r2SCAN meta-GGA run on CaGdCrO4 [Aem2] finished: magnetic moment = 0.00 μB/atom
DFT (PBE) run on NbMoB3 (niobium molybdenum boride) [Cmcm, No. 63] finished: magnetic moment = 0.00 μB/atom
r2SCAN meta-GGA run on NaMoS2 (sodium molybdenum sulfide) [C2/c, No. 15] finished: magnetic moment = 0.00 μB/atom
r2SCAN+U run on BaFeO6RaTe [I-4m2, No. 119] finished: magnetic moment = 0.00 μB/atom
r2SCAN meta-GGA run on RbYMgF6 (rubidium yttrium magnesium fluoride) [F-43m, No. 216] finished: magnetic moment = 0.00 μB/atom
r2SCAN meta-GGA run on ordered Rb0.5K0.5FeO2 [P21, No. 4] finished: magnetic moment = 0.00 μB/atom
r2SCAN meta-GGA run on CsGeH3 [P21/m, No. 11] finished: magnetic moment = 0.00 μB/atom
r2SCAN meta-GGA run on Cl4NbO4Re [Cm, No. 8] finished: magnetic moment = 0.00 μB/atom
r2SCAN meta-GGA run on BaCl4STl4 [I4/m, No. 87] finished: magnetic moment = 0.00 μB/atom
r2SCAN meta-GGA run on intermetallic LiCeMn4 [F222, No. 22] finished: magnetic moment = 0.00 μB/atom
r2SCANh run on Ag2MnS2 (silver manganese sulfide) [Cc, No. 9] finished: magnetic moment = 0.00 μB/atom
r2SCAN+U run on Ba12Cr10O25(BO3)2 [P-6m2] (remark: the magnetic order is undecided) finished: magnetic moment = 0.01 μB/atom
r2SCAN+rVV10 run on O9Si3U [P-6c2, No. 188] finished: magnetic moment = 0.00 μB/atom
DFT (PBE) run on CSi [P42/mnm, No. 136] finished: magnetic moment = 0.00 μB/atom
r2SCAN+U+rVV10 run on Ti2VO6 (titanium vanadium oxide) [C2/m, No. 12] finished: magnetic moment = 0.00 μB/atom
r2SCAN+rVV10 run on ordered Rb0.5Li0.5YS2 [R-3m, No. 166] finished: magnetic moment = 0.00 μB/atom
r2SCAN meta-GGA run on Al2BeP4Si [Pc, No. 7] finished: magnetic moment = 0.00 μB/atom
r2SCAN+rVV10 run on Au2TcCl6 (gold technetium chloride) [P-1, No. 2] finished: magnetic moment = 0.00 μB/atom
r2SCAN meta-GGA run on K4CrS3 (potassium chromium sulfide) [Cc, No. 9] finished: magnetic moment = 0.00 μB/atom
r2SCAN+rVV10 run on AlI4NbSe4 [P-1, No. 2] finished: magnetic moment = 0.00 μB/atom
HSEsol run on Na2PdS2 (sodium palladium sulfide) [Immm, No. 71] finished: magnetic moment = 0.00 μB/atom
r2SCAN+rVV10 run on Ba(OH)F·H2O [Pmc21, No. 26] finished: magnetic moment = 0.00 μB/atom
r2SCAN+U run on FeNbV2O7 [P-1] finished: magnetic moment = 0.09 μB/atom
r2SCAN+rVV10 run on BaCu2Se2 (barium copper selenide) [I4/mmm, No. 139] finished: magnetic moment = 0.00 μB/atom